Crystal	System	Theory	Hirshfeld charge q(Te) [e]	Hirshfeld atomic spin population of tellurium
gaseous TeMe(NEt2)⁻	doublet, in loosely held pieces, anion of: (diethylamido)(methyl)tellurium	ωB97X-D3(BJ)	-0.62	0.03